DFT results

compound; space group; case; method; result
SnZr₃O₈; No. 215; -; DFT-r2SCAN; "vibrational free energy (50 K) 69 meV/atom; vibrational free energy (100 K) 68 meV/atom; vibrational free energy (200 K) 60 meV/atom; vibrational free energy (298 K) 44 meV/atom; vibrational free energy (600 K) -38 meV/atom; vibrational free energy (1000 K) -202 meV/atom"
Al₃Pt₂; No. 164; -; DFT-r2SCAN; "rms displacement along one axis at 298 K (Pt) 0.063 Å; rms displacement along one axis at 298 K (Al) 0.076 Å"
TaCu₃Te₃Se; No. 160; -; r²SCAN and r²SCAN+rVV10; static permittivity 8.6
MnPtPaO6; C2/c; at 300 K; DFT-r2SCAN; "frequency below which heat is carried in 100 nm grains (50%) 74 cm-1; frequency below which heat is carried in 100 nm grains (90%) 286 cm-1"